Calculated properties

Crystal, Space group, Case, Functional, Energy of defect formation with the Fermi level at the gap centre [eV]
Sn2TeSe6, #12, "Te vacancy, growth conditions most conducive to defect formation", r²SCAN+rVV10 with HSE06 band edges, 1.44
Ba3Si2As4, #15, "S replacing As, 8f position, fractional coordinates 0.24, 0.43, 0.25, synthesis conditions most favouring the defect", r²SCAN+rVV10 with HSE06 band edges, 0.55
α-SnS, Pnma, "In on Sn's site, in the growth that favours it most", r²SCAN+rVV10 with HSE06 band edges, 0.53
B2CS, I-42d, "Si on B's site, in the growth that favours it most", r²SCAN with HSE06 band edges, 2.19